DFT results

| crystal | symmetry | system | method | remark | result |
|---|---|---|---|---|---|
| InGa₂AlSb₄ | R3m, no. 160 | ε_[0001] = -1.5%, uniaxial | DFT (PBEsol) | - | atomic volume 30.0 Å^3/atom |
| TaMo₅ | Cmmm, no. 65 | (001) in-plane biaxial strain of +2% | vdW-DF-cx | doubtful: the average over energy may be far from the value at the Fermi level itself, and can even change the other way | electronic density of states near the Fermi level (within about 0.2 eV) 0.549 states/eV per atom |
| W₂MoSi₆ | C222, no. 21 | (001) in-plane biaxial strain of +1.5% | HSEsol | - | calculated band gap 0.30 eV |
| BaSrF₄ | P4/nmm, no. 129 | - | vdW-DF-cx | - | atomic volume 17.9 Å^3/atom |
| Co2InSb | P21 | -0.75% uniaxial strain along [001] | DFT (PBEsol) | - | E(ε) − E(0) 0.380 meV/atom; longitudinal stress in uniaxial tension (+) or compression (−) -1.054 GPa |
| Ni₃PdIn₂ | I4mm, no. 107 | - | DFT (PBEsol) | - | atomic volume 15.0 Å^3/atom |
| Mg₃SeTe₂ | P3m1, no. 156 | - | PET-OMAD-S (machine-learned potential) | - | lowest zone-center optical phonon frequency (negative if imaginary) 30.93 cm^-1 |
| NbV₄Si₃ | I4/mcm, no. 140 | - | PET-OMAD-S (machine-learned potential) | - | lowest zone-center optical phonon frequency (negative if imaginary) 117.1 cm^-1 |
| HfZrCN | P4/mmm, no. 123 | - | DFT (PBEsol) | - | ρ × λ (directional average) 11.27 10⁻¹⁶ Ω m²; ρ0λ within the basal plane 11.69 10⁻¹⁶ Ω m²; ρλ product along [001] 10.50 10⁻¹⁶ Ω m²; Poisson's ratio (Voigt–Reuss–Hill average) 0.204; isotropic aggregate VP 7.163 km s⁻¹; isotropic aggregate VS 4.370 km s⁻¹ |
| CdHg₂Te₃ | C2, no. 5 | - | DFT (PBE) | without LO-TO splitting | ω_max(Γ) 173 cm^-1 |
| half-Heusler ZrPdSn | - | - | hybrid DFT (HSE06) | - | calculated minimum direct band gap 1.444 eV |
| W₂Mo₂SSe₇ | Cm, no. 8 | (100) in-plane biaxial strain of +0.75% | PBE+D3(BJ) | - | mh* (harmonic average over directions) 0.828 m0; E(ε) − E(0) 1.574 meV/atom; average in-plane normal stress (+ tensile, − compressive) 1.706 GPa |
| 1T-titanium diselenide | - | (0001) in-plane biaxial strain of -1.6% | rev-vdW-DF2 | - | lowest zone-center optical phonon frequency (negative if imaginary) 138.3 cm^-1 |
| TiRuNiAl | P4mm, no. 99 | - | DFT (PBE) | - | electronic density of states near the Fermi level (within about 0.2 eV) 0.374 states/eV per atom |
| Sc₅Al₃N₈ | Pm, no. 6 | - | PET-OMat-S (machine-learned potential) | - | lowest zone-center optical phonon frequency (negative if imaginary) 146.1 cm^-1 |
| SiGe | Pm, no. 6 | - | GFN1-xTB (tight binding) | - | calculated minimum direct band gap 0.158 eV |